Simulation summary

monoclinic HfO2 (P21/c), Ca on Hf's site next to interstitial Li, in its lowest form at each charge | r²SCAN (remark: not checked against measurements) | relaxation volume (charge -1, Fermi level at the valence band top) 10.1 Å³ | relaxation volume (charge -1, Fermi level at the conduction band bottom) 9.3 Å³ | slope of the formation energy with tensile biaxial strain in the (001) plane (charge -1, Fermi level at the valence band top) -174 meV/% | slope of the formation energy with tensile strain under uniaxial stress along [100] (charge -1, Fermi level at the valence band top) -122 meV/%
a shorted capacitor of wurtzite Al0.67Sc0.33N (0001) between Ti-ended TiN(111) electrodes, 8 cation planes thick, ordered alloy with zigzag chains of the rarer cation, rock-salt TiN strained to fit the film, abrupt single-domain model, polarized from bottom to top, with one added H atom in the bottom electrode, one per 55 Å², neutral cell, planes counted from the interface that the polarization points away from | r²SCAN+rVV10 (remark: not checked against measurements; the electrode is strained by up to 5.6%) | out-of-plane polar cation-anion offset in cation plane 1 0.63 Å | out-of-plane polar cation-anion offset in cation plane 2 0.53 Å | out-of-plane polar cation-anion offset in cation plane 3 0.53 Å | out-of-plane polar cation-anion offset in cation plane 4 0.54 Å | out-of-plane polar cation-anion offset in cation plane 5 0.54 Å | out-of-plane polar cation-anion offset in cation plane 6 0.54 Å
the reaction HI* + F* → HF* + I* on Ir(111) precovered with 13.6 F per nm², 1.03 nm² cell | harmonic transition-state theory on r²SCAN+rVV10//rev-vdW-DF2 (remark: the same calculation in rev-vdW-DF2 missed its lab check on clean surfaces' barriers; an adsorbed state may be short-lived; the path may rise further; only an estimate, as no saddle converged; may be too fast, as any rise to the separated fragments isn't counted) | log10 of the forward rate constant in s⁻¹ (200 °C, per site at unit coverages) 13.0 | log10 of the forward rate constant in s⁻¹ (300 °C, per site at unit coverages) 13.1 | log10 of the forward rate constant in s⁻¹ (400 °C, per site at unit coverages) 13.1
4H-SiC (P63mc), interstitial Ni, 4H polytype, charge +1, 1 unpaired electron, no free-carrier scattering, averaged over directions | PBEsol (partly with r²SCAN force constants) + T-matrix and Boltzmann transport (remark: the same calculation in r2SCAN missed its lab check on dopants that give free carriers; the defect's scattering is probably a little low; leaves out scattering by the defect's spin or reorientation; rough, as its electronic state depends on the k-points; sensitive to a small gap between the defect's levels) | threshold defect concentration (lowering the lattice thermal conductivity at 300 K by 10%) 1.7e+18 cm⁻³ | threshold defect concentration (lowering the lattice thermal conductivity at 300 K by 50%) 4.8e+19 cm⁻³
CdTe (F-43m), cleavage on the (100) plane, with a stepped cut in a cell of 6.55 × 6.55 Å | r²SCAN+rVV10 on r²SCAN geometries (remark: not checked against measurements; the clean faces are a reconstruction, which may need heat to form; may depend on the slab's thickness) | relaxed work of separation (both faces together, for the lowest structure found in r2SCAN) 0.885 J/m²
*Al(CH2CHCH2)(CH3)2 → *Al(CH2CHCH2)(CH3) + *CH3 on the Al-terminated (10-11) facet of Ni2Al3 | rev-vdW-DF2 (remark: this method puts whole depositions too far uphill) | reaction energy (each species adsorbed separately) -0.33 eV
wurtzite Al0.75Sc0.25N with 2.08% of the anions replaced by As, stress-free, one quasi-random Al36Sc12N47As cell, uniform polarization reversal through the layered hexagonal structure | GGA-PBEsol (remark: the same calculation in r2SCAN+rVV10 missed its lab check; real films switch at far lower fields) | intrinsic coercive field from the path's steepest slope (forward) 15.8 MV/cm | intrinsic coercive field from the path's steepest slope (backward) 15.2 MV/cm
inward sulfur diffusion at ZrSi2(021) (Si-terminated), axes c < a < b, 1.6 S atoms/nm², from its most stable site up to 2.58 Å deep to that 2.58 to 5.16 Å deep | rev-vdW-DF2 (remark: not checked against measurements; metastable, as a structure with a displaced host atom lies over 1 eV lower; a lower route may have been missed; the saddle leads to a state with a displaced host atom; not the effective barrier, as the route passes a lower minimum that would trap the atom) | energy of the saddle point relative to the starting site (without zero-point energy) 1.83 eV
diffusion of the pair of substitutional Cu and a vacancy on Co sites along the Σ11 (113)[1-10] symmetric tilt grain boundary in fluorite CoSi2 | GGA-PBEsol (remark: not checked against measurements; a path might leave an antisite behind; a lower path may exist) | migration barrier (along [1-10]) 4.34 eV | migration barrier (along [33-2]) 4.34 eV | migration barrier in the easiest direction minus the bulk's 1.61 eV | migration barrier in the easiest direction minus the bulk's, plus the segregation energy 0.04 eV
Mo (Im-3m), ordered alloy with Pd substituting for 1 of 16 Mo atoms, neutral Mo15Pd cell of symmetry Pm-3m, in tension along [100], other stresses relaxed | r²SCAN | strain energy (at 12.5% tensile strain) 177.4 meV/atom | strain energy (at 15% tensile strain) 228.2 meV/atom
lone Zn adatom at a step of Cu(100) whose edge runs along a close-packed row | GGA-PBEsol (remark: the same calculation in r2SCAN+rVV10 missed its lab check on metal adatoms) | adsorption energy at the step's foot, from the free atom (negative if bound) -1.998 eV
amorphous indium gallium zinc oxide with an atomic ratio of In:Ga:Zn = 3:1:1, In atom (bonded to 5 O at 2.04 to 2.24 Å), defect-free, quenched sample 5 | HSE06 on r²SCAN geometries (remark: such values missed their lab check, which had only other elements; a learned potential made the glass) | quadrupole coupling C_Q of ¹¹⁵In 179 MHz
cubic LiF (Fm-3m), in shear on (111) along [11-2], other stresses relaxed | HSE06 on r²SCAN geometries (remark: the same calculation in r2SCAN missed its lab check; in r2SCAN an instability sets in before the peak) | ideal shear strength (estimated at r2SCAN's peak strain) 10.5 GPa
diamond cubic Si (Fd-3m), Zn on Si's site next to interstitial Na, charge 0, spin 1/2, about Cs symmetry, nucleus: Si with 4 Si at 2.35 to 2.36 Å, 6.05 Å from the atom with the most spin, mean of 2 alike | PBEsol on HSE06 geometries (remark: probably depends on the cell's size) | net spin on the atom (in its Voronoi cell) 0.022 electrons
interfacial Al in the Ir(111)/N-TaN(0001) coincidence interface (N-terminated TaN, WC structure type), one solute atom per 1.02 nm², matched at 16:13 surface cells, rotated by 13.9°, TaN strained by 2.7% and 2.7% | r²SCAN (remark: this method missed its lab check; an idealized interface, with no sites tried inside the TaN; the fracture surfaces are metastable) | Rice-Wang change in the work of separation per solute atom (negative if embrittling) (solute on the Ir fracture surface) 0.25 eV | change in the work of separation per area (solute on the Ir fracture surface) 0.04 J/m²
Al(CH3)F2* on Rh(100) | detailed balance with unit sticking on RPBE//rev-vdW-DF2 (remark: the same calculation in rev-vdW-DF2 missed its lab check on binding energies; some starts fell apart, so it may be short-lived) | log10 of the desorption rate constant in s⁻¹ (200 °C) 12.1 | log10 of the desorption rate constant in s⁻¹ (300 °C) 12.8 | log10 of the desorption rate constant in s⁻¹ (400 °C) 13.2
a-In-Ga-O (cation ratio In:Ga = 1:5), O atom (bonded to 1 In and 2 Ga; 3.20 Å from the defect) at interstitial H (charge -1; as H on metal; nearest metals Ga at 1.6 Å, Ga at 2.3 Å, Ga at 2.4 Å, Ga at 2.8 Å and Ga at 3.0 Å) | LAK on r²SCAN geometries (remark: such values missed their lab check; a learned potential made the glass; usually not the lowest form at this charge) | quadrupole coupling C_Q of ¹⁷O 5.26 MHz
amorphous indium gallium zinc oxide with an atomic ratio of In:Ga:Zn = 2:1:2, Zn atom (bonded to 5 O; 3.73 Å from the defect) at an O vacancy holding one H (charge +1; as H on metal; the missing O was bonded to 1 Ga and 3 Zn; nearest metals Zn at 2.0 Å, Zn at 2.2 Å, Ga at 2.3 Å, Zn at 2.7 Å and Zn at 3.3 Å) | r²SCAN (remark: such values missed their lab check; a learned potential made the glass) | quadrupole coupling C_Q of ⁶⁷Zn 7.1 MHz | field-gradient asymmetry η 0.54
V_O + 2 H near the a-La2O3/a-SiO2 interface, 0.5 Å into the amorphous La2O3 from interface 1 | HISS (remark: one site in one model; the passivant doesn't stay bonded at the defect; includes a wider rearrangement of the stack; an unsure charge correction; the same calculation in HSE06 missed its lab check) | transition level above valence band of amorphous La2O3 (+4/+2) 2.92 eV
amorphous indium gallium zinc oxide with an atomic ratio of In:Ga:Zn = 1:4:1, Ga atom (bonded to 4 O; 2.32 Å from the defect) at interstitial H (charge +1; as a hydroxyl; nearest metals Ga at 2.3 Å, Ga at 2.6 Å, In at 2.7 Å, Zn at 3.0 Å and Ga at 3.2 Å) | r²SCAN (remark: not checked against measurements; a learned potential made the glass; without the cell's charged background, about 0.2 eV higher per unit of positive charge; with the core hole its sign may differ) | initial-state Ga 1s binding-energy shift (relative to its element's mean in the defect-free film) 0.63 eV | initial-state Ga 1s binding-energy shift (relative to the same atom without the defect) 0.49 eV
atomic Al adsorbed on Al/Cu-terminated θ-CuAl2(101) | r²SCAN+rVV10//rev-vdW-DF2 (remark: the same calculation in rev-vdW-DF2 missed its lab check) | formation energy (against Al(s)) -0.05 eV
Ru(0001) with no preadsorbed species, band of the Ru-C stretch of C bonded to O and Ru (one mode per cell) at the reacting site after the step Ni(CO)4 → Ni(CO)3* + CO*, 1.0 nm² cell | r²SCAN+rVV10 (remark: such values missed their lab check in r2SCAN+rVV10; the product may have lower forms) | harmonic wavenumber 476 cm-1
wurtzite ZnO (P63mc), C on O's site, net spin 3 μB at charge +1 and 2 μB at charge 0 | DD-r²SCAN (remark: one charge is never the lowest (negative U)) | transition level above valence band (+1/0) 1.82 eV | transition level below conduction band (+1/0) 1.53 eV
Mo3Si (Pm-3n), Rh migration by the vacancy mechanism, on Mo's site, paired with a vacancy of Mo | optB86b-vdW on r²SCAN geometries (remark: the same calculation in r2SCAN missed its lab check; an upper bound) | activation energy of diffusion at a fixed vacancy concentration 2.04 eV
AlP (space group F-43m) doped with Ge to 1.5×10²¹ cm⁻³ (6.25% substitution of P), periodic array of neutral dopants, at the undoped r2SCAN lattice, site symmetry -43m | r²SCAN (remark: not checked against measurements) | mean nearest-neighbor distance of Ge 2.431 Å | displacement of Ge from the lattice site 0.00 Å | mean nearest-neighbor distance of the replaced atom in the undoped host 2.372 Å
interstitial H in a non-crystalline In-Si-Zn mixed oxide (In:Si:Zn = 3:1:2 by moles of metal) | DD-PBE0 (remark: a learned potential made the glass; not checked against measurements; some of its traps are shallow in r2SCAN, and may ionise in a larger cell) | standard deviation over sites of the energy as a hydroxyl beside two trapped electrons less that as a hydride (charge -1) 0.37 eV
β-Si3N4, nitrogen-site vacancy paired with oxygen substituting for nitrogen, on the N site with 3 Si neighbours at a mean 1.73 Å and the N site with 3 Si neighbours at a mean 1.74 Å, net spin 0 μB at charge +2 and 1 μB at charge +1, in a metastable form at charge +1 | r²SCAN (remark: one charge is never the lowest (negative U); the pair isn't bound at some charges) | mass-weighted displacement ΔQ between the charge states (+2/+1) 1.82 amu^½ Å | largest displacement of an atom between the charge states (+2/+1) 0.17 Å
2H-MoS2 (space group P63/mmc) with Re replacing 4.17% of the Mo atoms (7.7×10²⁰ cm⁻³), bulk layered crystal, periodic array of neutral dopants, at the undoped r2SCAN+rVV10 lattice, no spin-orbit coupling | HSE06 on r²SCAN+rVV10 geometries (remark: not checked against measurements; the sampled k-points may miss some valleys) | Fermi level above the conduction band edge (undoped host with as many electrons in jellium) 0.083 eV
gas-phase proton-transfer reaction HfI4 + HBr → HfBrI3 + HI | ωB97X-D3(BJ) | reaction entropy at 298 K and 1 bar 13.9 J/(mol K) | zero-point contribution to the reaction enthalpy -1.4 kJ/mol
Si–C cleavage reaction Si(OSiH3)2(OH)–CH3 + F⁻ + NH4⁺ in water (cluster model of low-k OSG), 3 further explicit waters, etchant at 1 mol/L, its parts already together, an alternative to the lowest path found, associative path | LC-ωPBE-D3(BJ)/SMD//B3LYP-D4 (remark: this method missed its lab check) | Gibbs energy barrier at 25 °C (largest rise from the reactants or any minimum reached first) 185.2 kJ/mol
OH* on Al/Ru-terminated RuAl(110) | rev-vdW-DF2 (remark: this method missed its lab check) | formation energy (against H2O(g) and H2(g)) -0.80 eV
a-Ga-Zn-O (cation ratio Ga:Zn = 5:1), Ga atom (bonded to 5 O; to 4 O without the defect; 3.65 Å from the defect) at interstitial H (charge -1; as H on metal; nearest metals Ga at 1.5 Å, Zn at 2.0 Å, Ga at 3.0 Å, Ga at 3.3 Å and Ga at 3.3 Å) | r²SCAN (remark: not checked against measurements; a learned potential made the glass; usually not the lowest form at this charge; includes a lasting rearrangement of the glass; without the cell's charged background, about 0.2 eV higher per unit of positive charge; with the core hole its sign may differ) | initial-state Ga 1s binding-energy shift (relative to its element's mean in the defect-free film) -0.03 eV | initial-state Ga 1s binding-energy shift (relative to the same atom without the defect) 0.10 eV